Simulation summary

We ran r2SCAN+U+rVV10 on ZnMn3O7·3H2O in R-3 and found that its highest phonon frequency ω_max is 3589 cm-1, its highest LO phonon frequency at Γ is 3589 cm-1, its average phonon frequency ⟨ω⟩ is 795 cm-1, its T_D derived from the average phonon frequency is 1524 K, its maximum phonon gap is 1868 cm-1 and its E_ZPE is 147.8 meV/atom.